With HSE06 on r2SCAN geometries, we obtain for a Ga atom (bonded to 4 O; 3.22 Å from the defect) at an O vacancy holding one H (charge +1; as H on metal; the missing O was bonded to 1 In, 1 Ga and 2 Zn; nearest metals Ga at 1.9 Å, Zn at 2.0 Å, In at 2.1 Å, Zn at 2.6 Å and Ga at 3.5 Å) in a-InGaZnO4 model prepared by cooling at 270 K/ps (remark: such values missed their lab check; a learned potential made the glass; the sign means little, as η is near 1) a C_Q(⁷¹Ga) of -21.1 MHz.